According to HSE06 on r2SCAN geometries, an O atom (bonded to 2 In and 2 Zn; 3.62 Å from the defect) at an O vacancy holding one H (charge +1; as H on metal; the missing O was bonded to 1 Ga and 2 Zn; nearest metals Ga at 1.7 Å, Zn at 1.8 Å, Zn at 2.4 Å, Zn at 3.3 Å and Zn at 3.4 Å) in reduced-density amorphous InGaZnO4 (ρ = 5.53 g cm⁻³) (remark: such values missed their lab check; a learned potential made the glass) has a ¹⁷O quadrupole coupling C_Q (eQV_zz/h) of 1.33 MHz.